Calculations on ScMgB<sub>4</sub>(10-12) [P6/mmm] with r²SCAN yield a surface formation energy of 2.2 J/m^2.
Calculations on skutterudite Ge<sub>3</sub>Ir<sub>2</sub>Se<sub>3</sub>(10-14) with r²SCAN yield a surface formation energy of 1.2 J/m^2.
Calculations on In<sub>2</sub>ZrSe<sub>3</sub>(10-1) [P2<sub>1</sub>/m] with r2SCAN+rVV10 yield a surface formation energy of 0.2 J/m^2.
Calculations on Cd<sub>2</sub>Ge<sub>2</sub>AsP<sub>3</sub>(101) [C2] with r²SCAN yield a surface formation energy of 0.7 J/m^2.